Simulation summary

Within PET-OMat-S (machine-learned potential), chlorine replacing sulfur (Cl_S) (4-fold site) in LaScNiS3 in P2_1/m, No. 11 (1 out of 12) is found to have a substitution energy of 0.39 eV.
Within SevenNet-0+D3(BJ) (machine-learned potential), Zn substituting for In (site 2 of 6) in In6Se5S in P3m1 (1 in 18) is found to have a substitution energy of 0.42 eV.